interstitial Ru inside the layer in free-standing monolayer 2H-WS2 by dielectric-dependent range-separated hybrid r²SCAN (remark: the same atoms are lower as another defect; its charges may be different centres; a charge is only barely stable; such values missed their lab check) -> (0/1-) CTL above the VBM 2.85 eV, (0/1-) CTL below the CBM 0.08 eV, defect level ε(0/-1) with respect to the vacuum level -3.58 eV
ZrSiO4 in I41/amd, Mo on Si's site by r²SCAN with HSE06 band edges (remark: less sure for a partly filled d or f shell; the host's gap may be too narrow) -> (2+/1+) CTL above the VBM 3.05 eV, (2+/1+) CTL below the CBM 3.40 eV, (1+/0) CTL above the VBM 3.81 eV, (1+/0) CTL below the CBM 2.64 eV, (0/1-) CTL above the VBM 5.18 eV, (0/1-) CTL below the CBM 1.27 eV
zinc-blende AlAs, H at an interstitial site (H(i)), total magnetization (μB): 1 for q = 0, 0 for q = -1 by HSE06 (remark: one charge is never the lowest (negative U)) -> (0/1-) CTL above the VBM 0.47 eV, (0/1-) CTL below the CBM 1.62 eV
one excess Ni atom in hydrogenated a-SiCN at 21 at.% H, most stable site in each amorphous cell, cell-averaged by HSE06 on r²SCAN geometries (remark: not checked against measurements; the glass is a bond-switching model; the guest binds to a flaw of the glass in some cells) -> (2+/1+) CTL above the VBM 1.18 eV, (1+/0) CTL above the VBM 1.40 eV, (0/1-) CTL above the VBM 2.29 eV
wurtzite AlN in P63mc, Ca on Al's site next to Hf on Al's site, in its lowest form at each charge by DD-r²SCAN (remark: not checked against measurements) -> (0/1-) CTL above the VBM 5.86 eV, pressure derivative of the (0/-1) level position above the valence-band maximum 12 meV/GPa, pressure coefficient of E_C − ε(0/-1) 31 meV/GPa
monoclinic HfO2 in P21/c, C on O's site, on the 4e site with 3 Hf + 1 O neighbours at a mean 2.19 Å by HSE06 (remark: an unsure finite-size correction; the host's gap may be too narrow) -> (6+/4+) CTL above the VBM 2.20 eV, (6+/4+) CTL below the CBM 3.52 eV
wurtzite GaN in P63mc, Ca on Ga's site next to a vacancy of Ga, net spin 1 μB at charge -1 and 2 μB at charge -2, in a metastable form at charge -2 by r²SCAN (remark: one charge is never the lowest (negative U); the pair isn't bound at some charges; one charge would lose its carrier to a band; this method missed its lab check) -> (1-/2-) CTL above the VBM 2.46 eV, (1-/2-) CTL below the CBM -0.09 eV
arsenic atom replacing selenium in a free-standing 1T-HfSe2 monolayer by r²SCAN+rVV10 (remark: depends on the cell's size; one charge is never the lowest in HSE06 (negative U); such values missed their lab check) -> (1+/0) CTL above the VBM -0.28 eV, (1+/0) CTL below the CBM 1.23 eV, defect level ε(+1/0) with respect to the vacuum level -6.18 eV
bixbyite In2O3 in Ia-3, Hf on In's site next to Mg on In's site, in its lowest form at each charge by DD-r²SCAN (remark: not checked against measurements) -> (1+/0) CTL above the VBM 0.90 eV, pressure derivative of the (+1/0) level position above the valence-band maximum -10 meV/GPa, pressure coefficient of E_C − ε(+1/0) 46 meV/GPa
ordered AlSb0.5As0.5 in P-4m2, No. 115, substitutional Sn impurity at the As site (SnAs), chemically ordered alloy by G0W0@r²SCAN + r²SCAN+rVV10 relaxation energies (remark: spin-orbit coupling matters here, and is left out; not converged with the cell's size; not checked against measurements) -> (0/1-) CTL above the VBM 0.45 eV
zinc-blende AsGa in F-43m, No. 216, Ga-vacancy pair (GaAs–VAs), total spin moment of 1 μB in the 0 charge state and 0 μB in the -1 charge state, with a metastable structure in the -1 charge state by HISS (remark: this method missed its lab check) -> (0/1-) CTL above the VBM 0.69 eV, (0/1-) CTL below the CBM 1.02 eV
yttrium interstitial in amorphous AlN, most stable site in each amorphous cell, cell-averaged by PBEsol on r²SCAN geometries (remark: not checked against measurements; a learned potential made the glass; a charge between them is left out, as it didn't stay on the guest) -> (3+/1+) CTL above the VBM 0.79 eV
monoclinic O2Zr in P21/c, No. 14, Sr-H pair (Sr(Zr)–H(i)), global-minimum configuration found for each charge state by DD-r²SCAN (remark: the pair may not be bound; not checked against measurements) -> (1-/3-) CTL above the VBM 4.74 eV, pressure derivative of the (-1/-3) level position above the valence-band maximum 2 meV/GPa, pressure coefficient of E_C − ε(-1/-3) 0 meV/GPa
corundum (Al2O3), Mo at an interstitial site (Mo(i)), total magnetization (μB): 1 for q = +1, 0 for q = 0 by DD-r²SCAN -> (1+/0) CTL above the VBM 7.26 eV, (1+/0) CTL below the CBM 2.89 eV
anatase (O2Ti), substitutional Al impurity at the Ti site (AlTi), total magnetization (μB): 1 for q = 0, 0 for q = -1 by HSE06 (remark: the same atoms are lower as another defect; the host itself traps this carrier about as well) -> (0/1-) CTL above the VBM 0.77 eV, (0/1-) CTL below the CBM 2.90 eV
ferroelectric Bi2O9SrTa2, substitutional Mo impurity at the Ta site (MoTa) by HSE06 (remark: less sure for a partly filled d or f shell; the host's gap is unsure) -> (1+/0) CTL above the VBM 2.45 eV, (1+/0) CTL below the CBM 1.31 eV, (0/1-) CTL above the VBM 3.41 eV, (0/1-) CTL below the CBM 0.35 eV
4H-CSi in P63mc, No. 186, vacancy-H pair (V(C)–H(i)), at a cubic (k) C lattice site, total spin moment 1 μB in the 0 charge state and 0 μB in the -1 charge state by r²SCAN (remark: this method missed its lab check) -> (0/1-) CTL above the VBM 2.23 eV, (0/1-) CTL below the CBM 0.38 eV
beta-Ga2O3 in C2/m, N on O's site next to a vacancy of Ga, on the Ga site with 4 O neighbours at a mean 1.84 Å and the O site with 3 Ga neighbours at a mean 1.87 Å, net spin 1 μB at charge -1 and 0 μB at charge -2, in a metastable form at charge -1 by r²SCAN (remark: one charge is never the lowest (negative U); this method missed its lab check) -> (1-/2-) CTL above the VBM 1.36 eV, (1-/2-) CTL below the CBM 1.67 eV
Si on S's site in free-standing monolayer GaS by rev-vdW-DF2 (remark: such values missed their lab check) -> (2+/1+) CTL above the VBM -0.76 eV, (2+/1+) CTL below the CBM 3.19 eV, defect level ε(+2/+1) with respect to the vacuum level -7.20 eV, (1+/0) CTL above the VBM -0.08 eV, (1+/0) CTL below the CBM 2.51 eV, defect level ε(+1/0) with respect to the vacuum level -6.52 eV
an extra Ca atom in amorphous La2Si2O7, mean over cells' lowest sites by DD-PBE0 on r²SCAN geometries (remark: not checked against measurements; a learned potential made the glass; a charge between them is left out, as it didn't stay on the guest) -> (2+/0) CTL above the VBM 5.53 eV
hexagonal La2O3 in P-3m1, No. 164, substitutional N impurity at the O site (NO), total magnetization (μB): 1 for q = +2, 0 for q = +1 by r²SCAN (remark: one charge is never the lowest (negative U); this method missed its lab check) -> (2+/1+) CTL above the VBM 1.31 eV, (2+/1+) CTL below the CBM 2.92 eV
rutile GeO2, substitutional Nb impurity at the Ge site (NbGe), total magnetization (μB): 0 for q = +1, 1 for q = 0 by DD-r²SCAN -> (1+/0) CTL above the VBM 3.38 eV, (1+/0) CTL below the CBM 1.62 eV
2H-MoTe2, substitutional Zn impurity at the Mo site (ZnMo) by G0W0@r²SCAN + r²SCAN+rVV10 relaxation energies (remark: not converged with the cell's size; a doubtful quasiparticle; not checked against measurements) -> (1+/0) CTL above the VBM 0.22 eV
ordered Mg0.25Zn0.75Se in P-43m, No. 215, substitutional Si impurity at the Se site (SiSe), chemically ordered alloy by DD-RSH-CAM -> (4+/2+) CTL above the VBM 0.96 eV, (4+/2+) CTL below the CBM 2.41 eV, (0/1-) CTL above the VBM 1.86 eV, (0/1-) CTL below the CBM 1.51 eV, (1-/2-) CTL above the VBM 2.95 eV, (1-/2-) CTL below the CBM 0.42 eV